Calculated properties

(110) MnFe2Ni surface (space group P4mm), film 3.4 angstroms in thickness / HISS / electron work function 4.08 eV
lithium hexafluoroplumbate(IV) (space group R3), substitutional Mn impurity at the Li site (site 1 of 2), 1 in every 8 substituted / r²SCAN+rVV10 / energy of substitution 0.26 eV
BiSb3Se4Te2 (space group Cm) / HSE06@PBE / calculated minimum direct band gap 0.861 eV
TbNi4Au (space group F-43m), neutral Ni-on-Au antisite, 24-atom cell, from the pure elements / PET-OMat-S (machine-learned potential) / defect formation energy 1.13 eV